{"formula": "pristine (001) facet of m-HfO2", "case": "F atom (bonded to S; one of 5 alike) of intact adsorbed SF6, surface coverage 0.95 nm⁻²", "xc": "r2SCAN+rVV10", "remark": "the surface is metastable, as it has a lower form", "bond length F-S [Å]": 1.56, "height above the adsorbate-free surface's top heavy atom [Å]": 2.7}
{"formula": "pristine (0001) facet of α-phase Al2O3", "case": "F atom (bonded to S, and to Al of the surface) of intact adsorbed SF4, surface coverage 0.73 nm⁻²", "xc": "r2SCAN+rVV10", "remark": "partly dissociated, with a bond stretched by over 18%; at best metastable, as a reacted form is lower", "bond length F-S [Å]": 1.80, "bond length F-Al (to the surface) [Å]": 1.89, "height above the adsorbate-free surface's top heavy atom [Å]": 2.0}